Computed values

At the PBEsol level, a neutral vacant Se site (next to 3 Sn) in a sheet of tantalum tin selenide (TaSn2Se6) (27 atoms per supercell) shows an average DOS within approximately ±0.4 eV of the Fermi level of 0.254 states/eV per atom. At the HSE06 level, a neutral Pt-on-Hf antisite in Sc-Hf-Pt-Pd compound ScHfPtPd (F-43m, cubic) (32 atoms per supercell) shows an average DOS within approximately ±0.4 eV of the Fermi level of 0.462 states/eV per atom. At the HSE03 level, Ni7SiAl8 (Cmmm, orthorhombic) (middle one of the dopant pairs) shows an average DOS within approximately ±0.4 eV of the Fermi level of 0.245 states/eV per atom. At the r2SCAN level, Yb2Ni4AsP3 (Amm2, orthorhombic) (remark: doubtful: the average over energy may be far from the value at the Fermi level itself, and can even change the other way) shows an average DOS within approximately ±0.4 eV of the Fermi level of 1.877 states/eV per atom. At the MS1 level, a neutral vacant Ti site (15-fold site) in Ti-Al compound Ti4Al3 (Cmmm, orthorhombic) (28 atoms per supercell) shows an average DOS within approximately ±0.4 eV of the Fermi level of 0.737 states/eV per atom. According to HSE06, Ga substituting for Co (9-fold site) in HfCoAl (P31m) (1 in 9) has an average DOS within approximately ±0.4 eV of the Fermi level of 0.423 states/eV per atom. At the SOGGA level, a neutral vacant Nb site (site 1 of 5) in Ta-Nb-Rh compound TaNb14Rh (P4/mmm, tetragonal) (32 atoms per supercell) shows an average DOS within approximately ±0.4 eV of the Fermi level of 1.174 states/eV per atom. At the r2SCAN+rVV10 level, hafnium zirconium nitride (HfZr7N8) (P-6m2, hexagonal) shows an average DOS within approximately ±0.4 eV of the Fermi level of 0.257 states/eV per atom. According to PBEsol, Re replacing Mo (site 1 of 2) in delta-MoN (P6_3mc, hexagonal) (1 out of 16) has an average DOS within approximately ±0.4 eV of the Fermi level of 0.389 states/eV per atom. According to HSE06, Mg6Ag5Sn (C2/m) has an average DOS within approximately ±0.4 eV of the Fermi level of 0.241 states/eV per atom. At the HSE12s level, Pb replacing As in ThCr2Si2-type SrRh2As2 (1 out of 10) shows an average DOS within approximately ±0.4 eV of the Fermi level of 0.400 states/eV per atom. At the WC level, vanadium replacing Ta in zirconium titanium tantalum silicide (ZrTiTa2Si8) (C2, monoclinic) (1 out of 6) shows an average DOS within approximately ±0.4 eV of the Fermi level of 0.435 states/eV per atom. According to r2SCAN+D4, Se substituting for Te (site 5 of 5) in La2Te5 (P21/m) (1 in 20) has an average DOS within approximately ±0.4 eV of the Fermi level of 0.226 states/eV per atom. At the r2SCAN+SOC level, a neutral Ti-on-Al antisite (next to 4 Al, 4 Nb and 4 Ti) in Ti-Nb-Ru-Al compound Ti2NbRuAl4 (Pmmm, orthorhombic) (32 atoms per supercell) shows an average DOS within approximately ±0.4 eV of the Fermi level of 0.638 states/eV per atom. At the optB88-vdW level, Bi substituting for Ti (6-fold site) in Ti4ZnN3 (P63/mmc) (12.5% Bi) shows an average DOS within approximately ±0.4 eV of the Fermi level of 0.489 states/eV per atom. According to PBEsol, Sr replacing Ba in Ba-Rh-Ir-Sn compound BaRhIrSn2 (I-4m2, tetragonal) (1 out of 5) has an average DOS within approximately ±0.4 eV of the Fermi level of 0.451 states/eV per atom. According to LDA, the Co-Ni compound Co3Ni5 (Pmm2, orthorhombic) has an average DOS within approximately ±0.4 eV of the Fermi level of 1.289 states/eV per atom, a degree of spin polarisation around E_F of -62.10 % and a largest on-site spin moment of 1.643 Bohr magnetons. According to PBEsol, a neutral Pt-on-Al antisite (site 2 of 2) in Ta-Pt-Al compound TaPt12Al3 (P4/mmm, tetragonal) (32 atoms per supercell) has an average DOS within approximately ±0.4 eV of the Fermi level of 0.577 states/eV per atom. According to HSE06, Re replacing Zr in zirconium oxide (Zr3O) (P6_322, hexagonal) (1 out of 18) has an average DOS within approximately ±0.4 eV of the Fermi level of 0.450 states/eV per atom. At the r2SCAN level, Al substituting for Sn (6-fold site) in SrRuSn3 (I4mm) (1 in 15) (remark: doubtful: the cells may differ in a second way, such as a distortion that only some of them made, so their differences needn't come from the stated change) shows an average DOS within approximately ±0.4 eV of the Fermi level of 0.550 states/eV per atom. At the r2SCAN+SOC level, a neutral vacant Pd site in Y-Pt-Pd-In compound YPtPdIn (P6_3mc, hexagonal) (32 atoms per supercell) shows an average DOS within approximately ±0.4 eV of the Fermi level of 0.531 states/eV per atom. At the HSE06 level, a neutral Nb-on-Al antisite in Nb-Mo-Al compound NbMo11Al4 (I-42m, tetragonal) (32 atoms per supercell) shows an average DOS within approximately ±0.4 eV of the Fermi level of 0.365 states/eV per atom. According to PBEsol+D3(BJ), Sn replacing Ga in Ba-Ga compound BaGa (I4/mmm, tetragonal) (doped with 25% tin) (remark: doubtful: the cells may differ in a second way, such as a distortion that only some of them made, so their differences needn't come from the stated change) has an average DOS within approximately ±0.4 eV of the Fermi level of 0.661 states/eV per atom. According to r2SCAN, Li replacing Al (11-fold site) in delta-Pd2Al3 (1 out of 18) has an average DOS within approximately ±0.4 eV of the Fermi level of 0.261 states/eV per atom.